Relaxed structures from a DFT study of these cases, among others:
- the reaction OH(surface) + HCl(g) → Cl(surface) + H2O(g) on hydroxylated bixbyite Y2O3(111), with 3.1 bridging OH per nm², after replacing 0.5 OH per nm² by Cl
- the reaction OH(surface) + 1/2 Cl2(g) → Cl(surface) + 1/2 O2(g) + 1/2 H2(g) on hydroxylated bixbyite Y2O3(111), with 3.1 bridging OH per nm², after replacing 0.5 OH per nm² by Cl
- the reaction OH(surface) + HCl(g) → Cl(surface) + H2O(g) on hydroxylated bixbyite Y2O3(111), with 3.1 bridging OH per nm², after replacing 1.0 OH per nm² by Cl
- the reaction OH(surface) + 1/2 Cl2(g) → Cl(surface) + 1/2 O2(g) + 1/2 H2(g) on hydroxylated bixbyite Y2O3(111), with 3.1 bridging OH per nm², after replacing 1.0 OH per nm² by Cl
- the reaction OH(surface) + HCl(g) → Cl(surface) + H2O(g) on hydroxylated bixbyite Y2O3(111), with 3.1 bridging OH per nm², after replacing 2.1 OH per nm² by Cl
- the reaction OH(surface) + 1/2 Cl2(g) → Cl(surface) + 1/2 O2(g) + 1/2 H2(g) on hydroxylated bixbyite Y2O3(111), with 3.1 bridging OH per nm², after replacing 2.1 OH per nm² by Cl
- the removal of one surface atom as YCl3(g) on hydroxylated bixbyite Y2O3(111), with 3.1 bridging OH per nm², after replacing 2.1 OH per nm² by Cl
- the reaction OH(surface) + HCl(g) → Cl(surface) + H2O(g) on hydroxylated bixbyite Y2O3(111), with 3.1 bridging OH per nm², after replacing 3.1 OH per nm² by Cl

They can include metastable forms and reference structures, such as a clean host or a free molecule. Learned potentials proposed many of the starting structures, and made any amorphous part.

The surface at one coverage (ClH11O77Y48), relaxed in r2SCAN+rVV10 with the first 49 atoms held:
137
Lattice="14.9658 0 0 -7.4829 12.9608 0 0 0 30" pbc="T T F"
H -1.825 3.313 2.002
H 5.525 9.718 2.001
H -3.696 12.884 2
H 0.259 6.599 2.153
H -1.896 9.438 2.152
H 1.63 9.884 2.155
O -1.912 3.443 2.949
O 5.454 9.577 2.948
O -3.539 12.894 2.947
O 0.044 6.606 3.089
O -1.782 9.615 3.089
O 1.737 9.692 3.09
O 3.625 6.319 3.573
O -3.821 6.657 3.573
O 0.195 12.936 3.573
O 10.947 0.073 3.771
O 9.253 3.141 3.771
O 2.074 3.438 3.77
O 5.58 3.372 3.772
O 7.615 6.438 3.772
O 9.425 9.44 3.77
Y -1.958 5.545 4.085
Y 3.656 8.487 4.086
Y -1.699 11.879 4.085
Y 3.739 2.058 4.239
Y 7.326 2.067 4.162
Y 11.31 2.204 4.24
Y 9.509 5.306 4.162
Y 5.612 5.577 4.162
Y 7.398 8.688 4.24
Y 1.765 5.472 4.426
Y -0.001 8.637 4.361
Y -3.624 8.691 4.426
Y 1.857 11.748 4.427
Y 0.221 2.395 4.503
Y -5.519 11.567 4.505
Y 5.295 11.95 4.504
O 1.839 0.818 4.775
O 13.335 1.179 4.775
O 7.274 10.954 4.776
O 5.481 0.798 5.087
O 11.531 4.343 5.086
O -0.263 4.528 5.118
O 5.435 7.81 5.087
O 3.69 10.464 5.118
O -3.429 10.92 5.118
O -1.657 7.545 5.301
O 1.773 7.75 5.301
O -0.12 10.617 5.302
O 7.569 2.319 6.307
O 5.705 5.246 6.311
O 9.175 5.406 6.312
O 11.025 1.925 6.472
O 3.64 2.445 6.478
O 7.785 8.58 6.483
O 2.045 5.159 6.643
O -4.038 8.604 6.649
O 1.991 12.15 6.638
O 0.229 2.148 6.73
O -5.736 11.681 6.734
O 5.503 12.081 6.728
Y 2.101 0.945 7.111
Y 13.094 1.342 7.106
Y 7.248 10.665 7.101
Y 5.614 1.343 7.19
Y 10.99 4.181 7.183
Y 5.842 7.421 7.191
Y 0.004 4.322 7.322
Y -3.739 10.789 7.328
Y 3.732 10.801 7.319
Y 7.484 4.32 7.362
Y 9.127 1.216 7.482
Y 3.972 4.444 7.489
Y 1.875 7.295 7.538
Y 9.35 7.296 7.51
Y -2.105 7.686 7.544
Y 0.229 10.938 7.529
O -0.228 6.487 7.917
O 1.974 9.521 7.907
O -1.745 9.908 7.906
O 4.022 0.019 8.01
O 12.93 3.466 8.002
O 5.487 9.462 7.999
O 7.189 0.064 8.18
O 11.316 6.175 8.188
O 3.945 6.705 8.19
O 5.784 3.233 8.392
O 9.273 3.385 8.385
O 7.399 6.339 8.403
O 13.181 0.862 9.343
O 1.638 1.109 9.346
O 7.613 10.99 9.336
O 0.277 4.118 9.523
O -4.045 10.641 9.543
O 3.769 11.135 9.523
O 9.536 0.826 9.579
O 3.435 4.291 9.588
O 9.514 7.845 9.63
O 0.203 10.654 9.845
O 1.636 7.468 9.851
O -1.863 7.802 9.864
Y 2.176 9.663 10.149
Y -1.941 10.032 10.145
Y -1.754 3.139 10.206
Y -0.203 6.236 10.155
Y 5.606 9.858 10.205
Y -3.87 12.901 10.219
Y -0.004 0.009 10.29
Y 3.65 6.434 10.424
Y -3.731 6.503 10.409
Y 0.087 12.913 10.417
Y 9.355 3.038 10.538
Y 5.45 3.329 10.544
Y 9.118 9.765 10.538
Y 11.317 0.142 10.572
Y 1.952 3.084 10.572
Y 7.645 6.57 10.556
O -1.941 12.165 10.842
O 7.347 2.19 10.918
O -2.053 5.171 10.86
O 9.39 5.241 10.902
O 5.709 5.5 10.92
O 4.005 8.574 10.872
O 3.809 1.968 11.088
O 11.357 2.306 11.088
O 7.261 8.675 11.059
O -5.719 11.991 11.545
O -0.049 2.032 11.559
O 5.743 11.898 11.555
O 1.857 5.222 11.688
O 2.028 11.967 11.689
Cl -3.8 8.807 12.243
H -0.276 2.043 12.492
H 5.852 11.693 12.487
H -5.558 12.091 12.487
H 1.768 5.349 12.636
H 1.955 11.83 12.638

The surface at one coverage (Cl2H10O76Y48), relaxed in r2SCAN+rVV10 with the first 49 atoms held:
136
Lattice="14.9658 0 0 -7.4829 12.9608 0 0 0 30" pbc="T T F"
H -1.825 3.313 2.002
H 5.525 9.718 2.001
H -3.696 12.884 2
H 0.259 6.599 2.153
H -1.896 9.438 2.152
H 1.63 9.884 2.155
O -1.912 3.443 2.949
O 5.454 9.577 2.948
O -3.539 12.894 2.947
O 0.044 6.606 3.089
O -1.782 9.615 3.089
O 1.737 9.692 3.09
O 3.625 6.319 3.573
O -3.821 6.657 3.573
O 0.195 12.936 3.573
O 10.947 0.073 3.771
O 9.253 3.141 3.771
O 2.074 3.438 3.77
O 5.58 3.372 3.772
O 7.615 6.438 3.772
O 9.425 9.44 3.77
Y -1.958 5.545 4.085
Y 3.656 8.487 4.086
Y -1.699 11.879 4.085
Y 3.739 2.058 4.239
Y 7.326 2.067 4.162
Y 11.31 2.204 4.24
Y 9.509 5.306 4.162
Y 5.612 5.577 4.162
Y 7.398 8.688 4.24
Y 1.765 5.472 4.426
Y -0.001 8.637 4.361
Y -3.624 8.691 4.426
Y 1.857 11.748 4.427
Y 0.221 2.395 4.503
Y -5.519 11.567 4.505
Y 5.295 11.95 4.504
O 1.839 0.818 4.775
O 13.335 1.179 4.775
O 7.274 10.954 4.776
O 5.481 0.798 5.087
O 11.531 4.343 5.086
O -0.263 4.528 5.118
O 5.435 7.81 5.087
O 3.69 10.464 5.118
O -3.429 10.92 5.118
O -1.657 7.545 5.301
O 1.773 7.75 5.301
O -0.12 10.617 5.302
O 7.577 2.313 6.31
O 5.711 5.245 6.309
O 9.176 5.402 6.314
O 11.023 1.922 6.478
O 3.638 2.445 6.474
O 7.785 8.58 6.484
O 2.045 5.157 6.638
O -4.036 8.604 6.65
O 1.99 12.152 6.644
O 0.231 2.149 6.727
O -5.735 11.68 6.733
O 5.5 12.083 6.73
Y 2.1 0.944 7.108
Y 13.098 1.345 7.097
Y 7.247 10.666 7.102
Y 5.61 1.347 7.185
Y 10.99 4.179 7.185
Y 5.843 7.422 7.192
Y 0.007 4.325 7.319
Y -3.737 10.789 7.329
Y 3.729 10.8 7.324
Y 7.486 4.317 7.365
Y 9.128 1.212 7.503
Y 3.974 4.444 7.483
Y 1.876 7.289 7.53
Y 9.351 7.296 7.51
Y -2.104 7.687 7.545
Y 0.232 10.94 7.536
O -0.228 6.488 7.913
O 1.971 9.513 7.902
O -1.74 9.91 7.912
O 4.019 0.02 8.005
O 12.936 3.47 7.994
O 5.485 9.466 8.002
O 7.179 0.071 8.179
O 11.317 6.174 8.188
O 3.945 6.7 8.18
O 5.781 3.234 8.385
O 9.275 3.375 8.396
O 7.4 6.337 8.402
O 13.196 0.866 9.332
O 1.637 1.111 9.342
O 7.615 10.993 9.335
O 0.283 4.125 9.519
O -4.046 10.636 9.539
O 3.749 11.139 9.537
O 9.526 0.796 9.621
O 3.434 4.287 9.58
O 9.514 7.842 9.629
O 1.639 7.455 9.843
O -1.859 7.805 9.862
O 0.216 10.677 9.856
Y 2.174 9.621 10.145
Y -1.738 3.156 10.197
Y -0.202 6.239 10.155
Y 5.604 9.861 10.21
Y -1.939 10.033 10.151
Y -3.887 12.901 10.213
Y 0.008 0.006 10.296
Y 3.656 6.423 10.419
Y -3.732 6.505 10.411
Y 0.023 12.946 10.404
Y 11.381 0.175 10.537
Y 5.438 3.335 10.538
Y 9.118 9.761 10.538
Y 9.353 3.038 10.55
Y 1.951 3.086 10.574
Y 7.644 6.57 10.556
O 4.016 8.556 10.841
O -1.966 12.167 10.83
O 7.329 2.203 10.896
O -2.048 5.178 10.858
O 9.391 5.24 10.899
O 5.708 5.5 10.915
O 3.804 1.967 11.081
O 11.371 2.327 11.051
O 7.26 8.674 11.051
O 5.759 11.912 11.539
O -5.716 11.989 11.543
O -0.048 2.036 11.553
O 1.864 5.22 11.685
Cl -3.799 8.804 12.235
Cl 2.046 11.848 12.234
H -0.275 2.047 12.487
H 5.767 11.724 12.481
H -5.557 12.085 12.486
H 1.778 5.352 12.633

The surface at one coverage (Cl4H8O74Y48), relaxed in r2SCAN+rVV10 with the first 49 atoms held:
134
Lattice="14.9658 0 0 -7.4829 12.9608 0 0 0 30" pbc="T T F"
H -1.825 3.313 2.002
H 5.525 9.718 2.001
H -3.696 12.884 2
H 0.259 6.599 2.153
H -1.896 9.438 2.152
H 1.63 9.884 2.155
O -1.912 3.443 2.949
O 5.454 9.577 2.948
O -3.539 12.894 2.947
O 0.044 6.606 3.089
O -1.782 9.615 3.089
O 1.737 9.692 3.09
O 3.625 6.319 3.573
O -3.821 6.657 3.573
O 0.195 12.936 3.573
O 10.947 0.073 3.771
O 9.253 3.141 3.771
O 2.074 3.438 3.77
O 5.58 3.372 3.772
O 7.615 6.438 3.772
O 9.425 9.44 3.77
Y -1.958 5.545 4.085
Y 3.656 8.487 4.086
Y -1.699 11.879 4.085
Y 3.739 2.058 4.239
Y 7.326 2.067 4.162
Y 11.31 2.204 4.24
Y 9.509 5.306 4.162
Y 5.612 5.577 4.162
Y 7.398 8.688 4.24
Y 1.765 5.472 4.426
Y -0.001 8.637 4.361
Y -3.624 8.691 4.426
Y 1.857 11.748 4.427
Y 0.221 2.395 4.503
Y -5.519 11.567 4.505
Y 5.295 11.95 4.504
O 1.839 0.818 4.775
O 13.335 1.179 4.775
O 7.274 10.954 4.776
O 5.481 0.798 5.087
O 11.531 4.343 5.086
O -0.263 4.528 5.118
O 5.435 7.81 5.087
O 3.69 10.464 5.118
O -3.429 10.92 5.118
O -1.657 7.545 5.301
O 1.773 7.75 5.301
O -0.12 10.617 5.302
O 7.571 2.315 6.308
O 5.701 5.241 6.31
O 9.175 5.397 6.311
O 11.025 1.92 6.48
O 3.638 2.45 6.474
O 7.786 8.583 6.48
O 2.046 5.158 6.644
O -4.039 8.604 6.641
O 1.993 12.151 6.647
O 0.232 2.148 6.73
O -5.739 11.678 6.733
O 5.502 12.083 6.732
Y 2.107 0.942 7.089
Y 13.098 1.344 7.104
Y 7.246 10.665 7.101
Y 5.608 1.348 7.186
Y 10.992 4.179 7.188
Y 5.848 7.419 7.184
Y 0.008 4.328 7.327
Y -3.736 10.784 7.326
Y 3.73 10.805 7.333
Y 7.482 4.318 7.362
Y 9.122 1.214 7.493
Y 3.969 4.446 7.5
Y 1.877 7.289 7.538
Y 9.352 7.295 7.503
Y -2.11 7.688 7.534
Y 0.231 10.937 7.538
O -0.232 6.496 7.905
O 1.981 9.515 7.917
O -1.742 9.908 7.905
O 4.02 0.013 7.991
O 12.942 3.463 8.002
O 5.483 9.46 7.992
O 7.176 0.069 8.172
O 11.314 6.175 8.177
O 3.956 6.702 8.177
O 5.77 3.238 8.391
O 9.269 3.376 8.389
O 7.405 6.336 8.39
O 1.646 1.115 9.314
O 7.593 10.998 9.346
O 13.187 0.847 9.352
O 0.298 4.144 9.534
O -4.048 10.628 9.53
O 9.511 0.804 9.61
O 3.414 4.31 9.616
O 9.518 7.849 9.617
O 3.778 11.148 9.565
O -1.869 7.809 9.849
O 0.212 10.666 9.843
O 1.647 7.438 9.85
Y -1.941 10.026 10.15
Y -1.734 3.16 10.212
Y -0.238 6.266 10.151
Y 2.171 9.622 10.16
Y 5.613 9.823 10.194
Y -3.87 12.883 10.205
Y 0.041 0.027 10.266
Y -3.741 6.511 10.407
Y 3.711 6.452 10.406
Y 0.015 12.946 10.406
Y 11.332 0.204 10.543
Y 1.952 3.027 10.548
Y 9.34 3.053 10.544
Y 5.438 3.337 10.546
Y 7.656 6.566 10.544
Y 9.119 9.763 10.546
O -2.067 5.182 10.828
O 4.021 8.559 10.817
O -1.962 12.154 10.827
O 7.321 2.204 10.886
O 9.395 5.243 10.889
O 5.727 5.506 10.886
O 3.816 1.948 11.043
O 11.354 2.349 11.026
O 7.266 8.656 11.018
O -0.03 2.03 11.52
O -5.684 12.003 11.506
Cl 5.811 11.894 12.142
Cl 1.765 5.274 12.223
Cl -3.8 8.8 12.221
Cl 1.975 11.87 12.204
H -0.223 2.016 12.462
H -5.618 12.108 12.46

The surface at one coverage (Cl6H6O72Y48), relaxed in r2SCAN+rVV10 with the first 49 atoms held:
132
Lattice="14.9658 0 0 -7.4829 12.9608 0 0 0 30" pbc="T T F"
H -1.825 3.313 2.002
H 5.525 9.718 2.001
H -3.696 12.884 2
H 0.259 6.599 2.153
H -1.896 9.438 2.152
H 1.63 9.884 2.155
O -1.912 3.443 2.949
O 5.454 9.577 2.948
O -3.539 12.894 2.947
O 0.044 6.606 3.089
O -1.782 9.615 3.089
O 1.737 9.692 3.09
O 3.625 6.319 3.573
O -3.821 6.657 3.573
O 0.195 12.936 3.573
O 10.947 0.073 3.771
O 9.253 3.141 3.771
O 2.074 3.438 3.77
O 5.58 3.372 3.772
O 7.615 6.438 3.772
O 9.425 9.44 3.77
Y -1.958 5.545 4.085
Y 3.656 8.487 4.086
Y -1.699 11.879 4.085
Y 3.739 2.058 4.239
Y 7.326 2.067 4.162
Y 11.31 2.204 4.24
Y 9.509 5.306 4.162
Y 5.612 5.577 4.162
Y 7.398 8.688 4.24
Y 1.765 5.472 4.426
Y -0.001 8.637 4.361
Y -3.624 8.691 4.426
Y 1.857 11.748 4.427
Y 0.221 2.395 4.503
Y -5.519 11.567 4.505
Y 5.295 11.95 4.504
O 1.839 0.818 4.775
O 13.335 1.179 4.775
O 7.274 10.954 4.776
O 5.481 0.798 5.087
O 11.531 4.343 5.086
O -0.263 4.528 5.118
O 5.435 7.81 5.087
O 3.69 10.464 5.118
O -3.429 10.92 5.118
O -1.657 7.545 5.301
O 1.773 7.75 5.301
O -0.12 10.617 5.302
O 7.57 2.312 6.303
O 5.702 5.244 6.304
O 9.175 5.396 6.303
O 11.027 1.916 6.479
O 3.631 2.447 6.479
O 7.788 8.587 6.479
O 2.046 5.155 6.642
O -4.039 8.606 6.642
O 1.992 12.15 6.643
O 0.232 2.143 6.736
O -5.741 11.683 6.737
O 5.507 12.086 6.737
Y 2.1 0.941 7.104
Y 13.098 1.344 7.104
Y 7.249 10.666 7.105
Y 5.609 1.35 7.183
Y 10.988 4.178 7.183
Y 5.849 7.423 7.183
Y 0.012 4.324 7.333
Y 7.482 4.317 7.349
Y -3.742 10.783 7.333
Y 3.728 10.805 7.333
Y 9.12 1.21 7.489
Y 3.973 4.452 7.489
Y 1.877 7.291 7.536
Y 9.354 7.289 7.489
Y -2.106 7.684 7.536
Y 0.227 10.937 7.536
O -0.229 6.483 7.909
O 1.979 9.516 7.909
O -1.752 9.912 7.909
O 4.018 0.017 7.99
O 12.938 3.467 7.99
O 5.491 9.467 7.99
O 7.173 0.069 8.166
O 11.316 6.174 8.165
O 3.958 6.709 8.166
O 5.775 3.245 8.377
O 9.265 3.374 8.377
O 7.408 6.332 8.377
O 13.203 0.86 9.373
O 1.628 1.092 9.373
O 7.616 11 9.374
O 9.508 0.795 9.6
O 0.293 4.114 9.552
O 3.419 4.324 9.6
O 9.52 7.833 9.6
O -4.065 10.645 9.552
O 3.77 11.153 9.552
O 1.646 7.445 9.835
O -1.856 7.807 9.835
O 0.208 10.659 9.835
Y -1.786 3.194 10.2
Y -0.228 6.266 10.156
Y 2.166 9.626 10.156
Y 5.606 9.813 10.2
Y -1.941 10.019 10.156
Y -3.823 12.905 10.2
Y 7.482 12.958 10.28
Y -3.741 6.509 10.404
Y 3.713 6.462 10.404
Y 0.026 12.941 10.404
Y 9.328 3.054 10.533
Y 5.465 3.35 10.533
Y 7.654 6.548 10.533
Y 11.321 0.199 10.555
Y 1.997 3.051 10.555
Y 9.129 9.7 10.555
O -2.07 5.199 10.815
O 4.012 8.564 10.815
O -1.943 12.149 10.815
O 7.322 2.198 10.876
O 9.397 5.238 10.876
O 5.728 5.515 10.876
O 3.859 1.967 10.991
O 11.329 2.354 10.991
O 7.259 8.63 10.992
Cl -0.108 2.076 12.113
Cl 5.735 11.825 12.113
Cl -5.629 12.01 12.113
Cl 1.815 5.323 12.196
Cl -3.779 8.722 12.196
Cl 1.962 11.867 12.197
